{"compound": "Ga2 Ni1 Zn1", "space_group": "P4_2/mnm", "method": "r²SCAN", "shear modulus G [GPa]": 55, "Young's modulus [GPa]": 139}
{"compound": "ThCu2P2", "space_group": "P-3m1", "system": "temperature: 300, grain: 50", "method": "Boltzmann equation in r²SCAN+rVV10", "direction-averaged lattice contribution to the thermal conductivity at 300 K from Boltzmann transport theory at the r2SCAN level [W/m-K]": 9.92, "smallest principal value of the lattice thermal conductivity tensor at 300 K from the Boltzmann transport equation with r²SCAN [W/m-K]": 5.58, "ratio of maximum to minimum directional lattice thermal conductivity at 300 K from the Boltzmann transport equation with the r2SCAN functional": 2.16, "mean relative phonon linewidth at 300 K (BTE, r2SCAN) [%]": 0.79, "wave-like tunneling fraction of the lattice thermal conductivity at 300 K from the Boltzmann transport equation with r2SCAN [%]": 0.70, "average lattice thermal conductivity at 300 K for a grain size of 50 nm (r2SCAN+rVV10) [W/m-K]": 5.1}
{"compound": "Li1 O6 Ta1 W1", "space_group": "R3", "method": "r²SCAN, of the electrons alone, at long wavelengths", "birefringence δ": 0.023, "RI": 2.260}
{"compound": "Hf1 O3 Zn1", "space_group": "R-3c", "method": "HSE06", "calculated smallest valence-to-conduction band separation at the same k-point [eV]": 5.28}
{"compound": "Sn4S5", "space_group": "I4/m", "system": "(110) surface", "method": "r²SCAN+rVV10", "E_vac − E_VBM [eV]": 5.0}
{"compound": "As6 Pt4 Sr1", "space_group": "R-3", "system": "temperature: 600, bands: hse06, carriers: electrons, doping: 19", "method": "phonons at Γ and the response to a field (r²SCAN)", "static permittivity entered in the AMSET transport calculation": 23.5, "ħω_po [meV]": 18}
{"compound": "Zn9Ga4Te11", "space_group": "Pm", "method": "r²SCAN", "volume [Å³ per atom]": 29}
{"compound": "I2 Pt1", "space_group": "Pnnm", "method": "r²SCAN", "heat of formation [eV atom⁻¹]": -0.2, "measured": "I2 Pt1 (phase not stated): formation enthalpy -17 kJ/mol (298.15 K)"}
{"compound": "Ge1 Os1 Si1", "space_group": "Cmce", "system": "(221)-oriented surface", "method": "r²SCAN", "surface energy σ [J m-2]": 1.7}
{"compound": "Mg2PdO4", "space_group": "Cmmm", "method": "r²SCAN", "volume [Å³ per atom]": 11}
{"compound": "TiNi2Ga2", "space_group": "P-3m1", "method": "r²SCAN", "signed spin polarisation of the current (majority +, minority −) [%]": 0.00, "minimum directional plasma frequency [eV]": 1.73, "maximum directional plasma frequency ω_p,max [eV]": 3.16, "resistivity–MFP product [10⁻¹⁶ Ω m²]": 38.2, "ρ × λ (best axis) [10⁻¹⁶ Ω m²]": 21.8, "(ρλ)_max (worst axis) [10⁻¹⁶ Ω m²]": 61.4}
{"compound": "Mg2 Y1", "space_group": "I4/mmm", "method": "r²SCAN", "ρ [g cm⁻³]": 2.93, "E_hull (compound itself excluded from the hull) [meV/atom]": 47, "cohesion energy [eV atom⁻¹]": 2.58, "Fermi-level density of states [per eV per atom]": 0.72}
{"compound": "Y5TaMo2O16", "space_group": "P2/c", "method": "r²SCAN", "volume [Å³ per atom]": 13}
{"compound": "Cs2Ni2W3O12", "space_group": "C2/c", "method": "r²SCAN+U", "calculated smallest valence-to-conduction band separation at the same k-point [eV]": 4.19}
{"compound": "sulvanite-type Cu3VTe4", "system": "temperature: 300, carriers: electrons, doping: 19", "method": "strained cells' stresses (r²SCAN+rVV10)", "longitudinal elastic constant supplied to AMSET [GPa]": 67}
{"compound": "Ca1 La1 N3 Nb2 O3", "space_group": "Pm", "system": "(101)-oriented surface", "method": "r²SCAN", "surface energy σ [J m-2]": 1.4}